Simulation summary

| crystal | case | theory | remark | E^f (q = -1) [eV] | E^f (q = -2) [eV] |
|---|---|---|---|---|---|
| oxygen interstitial near the heterointerface of an amorphous HfO$_{2}$ film on amorphous InGaZnO$_{4}$ | 1.4 Å into the amorphous InGaZnO4 from interface 1, bonded to 1 O at charge +2, bonded to 1 Ga + 3 Zn at charge -2, Fermi level at the VBM of amorphous InGaZnO4, against O2 molecules | r2SCAN meta-GGA | one site in one model; includes a wider rearrangement of the stack; the defect moves or rebonds away from this site; not checked against measurements | 1.92 | 3.03 |